## gaseous GaPhCl2, name: dichloro(phenyl)gallium
ωB97M-V//ωB97X-D3(BJ) results
C 2p contribution to the orbital from which the electron is removed in vertical ionisation: 98 %
rms radius of the orbital vacated by ionization without geometry relaxation: 1.8 Å

## gaseous MgMeCl, name: chloro(methyl)magnesium
ωB97M-V//ωB97X-D3(BJ) results
C 2p contribution to the orbital from which the electron is removed in vertical ionisation: 74 %
Cl 3p contribution to the orbital from which the electron is removed in vertical ionisation: 10 %
Mg 3s contribution to the orbital from which the electron is removed in vertical ionisation: 7 %
rms radius of the orbital vacated by ionization without geometry relaxation: 1.7 Å

## gaseous TiPhCl3, name: trichloro(phenyl)titanium
ωB97M-V//ωB97X-D3(BJ) results
C 2p contribution to the orbital from which the electron is removed in vertical ionisation: 90 %
Cl 3p contribution to the orbital from which the electron is removed in vertical ionisation: 6 %
rms radius of the orbital vacated by ionization without geometry relaxation: 2.0 Å

## gaseous GaH2Et, name: ethyldihydridogallium
ωB97M-V//ωB97X-D3(BJ) results
C 2p contribution to the orbital from which the electron is removed in vertical ionisation: 53 %
H 1s contribution to the orbital from which the electron is removed in vertical ionisation: 27 %
Ga 4p contribution to the orbital from which the electron is removed in vertical ionisation: 15 %
rms radius of the orbital vacated by ionization without geometry relaxation: 1.9 Å

## gaseous Rh(CO)4, name: tetracarbonylrhodium
ωB97M-V//ωB97X-D3(BJ) results
C 2p contribution to the orbital from which the electron is removed in vertical ionisation: 35 %
Rh 4d contribution to the orbital from which the electron is removed in vertical ionisation: 26 %
O 2p contribution to the orbital from which the electron is removed in vertical ionisation: 16 %
C 2s contribution to the orbital from which the electron is removed in vertical ionisation: 14 %
proportion of the orbital vacated on vertical ionisation lying outside the occupied shells of the free atoms: 7 %
rms radius of the orbital vacated by ionization without geometry relaxation: 2.0 Å

## gaseous CBrI, name: bromoiodomethylene
ωB97M-V//ωB97X-D3(BJ) results
C 2p contribution to the orbital from which the electron is removed in vertical ionisation: 36 %
I 5p contribution to the orbital from which the electron is removed in vertical ionisation: 26 %
Br 4p contribution to the orbital from which the electron is removed in vertical ionisation: 19 %
C 2s contribution to the orbital from which the electron is removed in vertical ionisation: 17 %
rms radius of the orbital vacated by ionization without geometry relaxation: 1.9 Å

## gaseous CHClI, name: chloroiodomethyl radical
ωB97M-V//ωB97X-D3(BJ) results
C 2p contribution to the orbital from which the electron is removed in vertical ionisation: 57 %
I 5p contribution to the orbital from which the electron is removed in vertical ionisation: 22 %
Cl 3p contribution to the orbital from which the electron is removed in vertical ionisation: 17 %
rms radius of the orbital vacated by ionization without geometry relaxation: 1.7 Å

## gaseous AlH2(OSiMe3), name: dihydrido(trimethylsiloxo)aluminium
ωB97M-V//ωB97X-D3(BJ) results
C 2p contribution to the orbital from which the electron is removed in vertical ionisation: 43 %
O 2p contribution to the orbital from which the electron is removed in vertical ionisation: 27 %
H 1s contribution to the orbital from which the electron is removed in vertical ionisation: 18 %
Si 3p contribution to the orbital from which the electron is removed in vertical ionisation: 5 %
rms radius of the orbital vacated by ionization without geometry relaxation: 2.2 Å

## gaseous CHI2, name: diiodomethyl radical
ωB97M-V//ωB97X-D3(BJ) results
C 2p contribution to the orbital from which the electron is removed in vertical ionisation: 57 %
I 5p contribution to the orbital from which the electron is removed in vertical ionisation: 41 %
rms radius of the orbital vacated by ionization without geometry relaxation: 1.9 Å

## gaseous Zn(vinyl)2, name: divinylzinc
ωB97M-V//ωB97X-D3(BJ) results
C 2p contribution to the orbital from which the electron is removed in vertical ionisation: 71 %
H 1s contribution to the orbital from which the electron is removed in vertical ionisation: 16 %
C 2s contribution to the orbital from which the electron is removed in vertical ionisation: 9 %
proportion of the orbital vacated on vertical ionisation lying outside the occupied shells of the free atoms: 5 %
rms radius of the orbital vacated by ionization without geometry relaxation: 2.3 Å

## gaseous In(CH2Ph)Cl2, name: (benzyl)dichloroindium
ωB97M-V//ωB97X-D3(BJ) results
C 2p contribution to the orbital from which the electron is removed in vertical ionisation: 85 %
Cl 3p contribution to the orbital from which the electron is removed in vertical ionisation: 5 %
In 5s contribution to the orbital from which the electron is removed in vertical ionisation: 4 %
rms radius of the orbital vacated by ionization without geometry relaxation: 2.4 Å

## gaseous Hf(MeCp)2Me(OMe), name: methoxo(methyl)bis(methylcyclopentadienyl)hafnium
ωB97M-V//ωB97X-D3(BJ) results
C 2p contribution to the orbital from which the electron is removed in vertical ionisation: 78 %
O 2p contribution to the orbital from which the electron is removed in vertical ionisation: 12 %
Hf 5d contribution to the orbital from which the electron is removed in vertical ionisation: 4 %
rms radius of the orbital vacated by ionization without geometry relaxation: 2.5 Å

## gaseous AlMe2(OMe), name: methoxodimethylaluminium
ωB97M-V//ωB97X-D3(BJ) results
C 2p contribution to the orbital from which the electron is removed in vertical ionisation: 61 %
O 2p contribution to the orbital from which the electron is removed in vertical ionisation: 21 %
H 1s contribution to the orbital from which the electron is removed in vertical ionisation: 6 %
Al 3p contribution to the orbital from which the electron is removed in vertical ionisation: 4 %
rms radius of the orbital vacated by ionization without geometry relaxation: 2.1 Å

## gaseous AlMe2(acac), name: (acetylacetonato)dimethylaluminium
ωB97M-V//ωB97X-D3(BJ) results
C 2p contribution to the orbital from which the electron is removed in vertical ionisation: 68 %
O 2p contribution to the orbital from which the electron is removed in vertical ionisation: 19 %
C 2s contribution to the orbital from which the electron is removed in vertical ionisation: 4 %
rms radius of the orbital vacated by ionization without geometry relaxation: 2.4 Å

## gaseous Ti(vinyl)(OMe)3, name: trimethoxo(vinyl)titanium
ωB97M-V//ωB97X-D3(BJ) results
C 2p contribution to the orbital from which the electron is removed in vertical ionisation: 77 %
O 2p contribution to the orbital from which the electron is removed in vertical ionisation: 6 %
H 1s contribution to the orbital from which the electron is removed in vertical ionisation: 6 %
Ti 3d contribution to the orbital from which the electron is removed in vertical ionisation: 5 %
rms radius of the orbital vacated by ionization without geometry relaxation: 1.6 Å

## gaseous CH2FCH=CH2, name: 3-fluoropropene
ωB97M-V//ωB97X-D3(BJ) results
C 2p contribution to the orbital from which the electron is removed in vertical ionisation: 89 %
H 1s contribution to the orbital from which the electron is removed in vertical ionisation: 8 %
rms radius of the orbital vacated by ionization without geometry relaxation: 1.4 Å

## gaseous TiCp(OMe)3, name: (cyclopentadienyl)trimethoxotitanium
ωB97M-V//ωB97X-D3(BJ) results
C 2p contribution to the orbital from which the electron is removed in vertical ionisation: 57 %
O 2p contribution to the orbital from which the electron is removed in vertical ionisation: 34 %
H 1s contribution to the orbital from which the electron is removed in vertical ionisation: 4 %
rms radius of the orbital vacated by ionization without geometry relaxation: 2.2 Å

## gaseous RhCp(CO)(PF3), name: carbonyl(cyclopentadienyl)(trifluorophosphine)rhodium
ωB97M-V//ωB97X-D3(BJ) results
C 2p contribution to the orbital from which the electron is removed in vertical ionisation: 56 %
Rh 4d contribution to the orbital from which the electron is removed in vertical ionisation: 28 %
P 3p contribution to the orbital from which the electron is removed in vertical ionisation: 5 %
O 2p contribution to the orbital from which the electron is removed in vertical ionisation: 5 %
rms radius of the orbital vacated by ionization without geometry relaxation: 2.1 Å

## gaseous AlMe2F, name: fluorodimethylaluminium
ωB97M-V//ωB97X-D3(BJ) results
C 2p contribution to the orbital from which the electron is removed in vertical ionisation: 77 %
Al 3p contribution to the orbital from which the electron is removed in vertical ionisation: 7 %
H 1s contribution to the orbital from which the electron is removed in vertical ionisation: 5 %
C 2s contribution to the orbital from which the electron is removed in vertical ionisation: 4 %
rms radius of the orbital vacated by ionization without geometry relaxation: 1.9 Å

## gaseous Sn(acac)2, name: bis(acetylacetonato)tin
ωB97M-V//ωB97X-D3(BJ) results
C 2p contribution to the orbital from which the electron is removed in vertical ionisation: 61 %
O 2p contribution to the orbital from which the electron is removed in vertical ionisation: 34 %
rms radius of the orbital vacated by ionization without geometry relaxation: 1.7 Å

## gaseous CMe, name: methylcarbon
ωB97M-V//ωB97X-D3(BJ) results
C 2p contribution to the orbital from which the electron is removed in vertical ionisation: 86 %
H 1s contribution to the orbital from which the electron is removed in vertical ionisation: 12 %
rms radius of the orbital vacated by ionization without geometry relaxation: 1.3 Å

## gaseous Al(tBu), name: (tert-butyl)aluminium
ωB97M-V//ωB97X-D3(BJ) results
C 2p contribution to the orbital from which the electron is removed in vertical ionisation: 35 %
Al 3p contribution to the orbital from which the electron is removed in vertical ionisation: 27 %
Al 3s contribution to the orbital from which the electron is removed in vertical ionisation: 22 %
H 1s contribution to the orbital from which the electron is removed in vertical ionisation: 8 %
proportion of the orbital vacated on vertical ionisation lying outside the occupied shells of the free atoms: 5 %
rms radius of the orbital vacated by ionization without geometry relaxation: 2.1 Å

## gaseous SiH3(nBu), name: butylsilane
ωB97M-V//ωB97X-D3(BJ) results
C 2p contribution to the orbital from which the electron is removed in vertical ionisation: 66 %
H 1s contribution to the orbital from which the electron is removed in vertical ionisation: 16 %
Si 3p contribution to the orbital from which the electron is removed in vertical ionisation: 15 %
rms radius of the orbital vacated by ionization without geometry relaxation: 2.1 Å

## gaseous Si(iBu)Cl3, name: trichloro(isobutyl)silane
ωB97M-V//ωB97X-D3(BJ) results
C 2p contribution to the orbital from which the electron is removed in vertical ionisation: 53 %
Cl 3p contribution to the orbital from which the electron is removed in vertical ionisation: 32 %
H 1s contribution to the orbital from which the electron is removed in vertical ionisation: 7 %
rms radius of the orbital vacated by ionization without geometry relaxation: 2.3 Å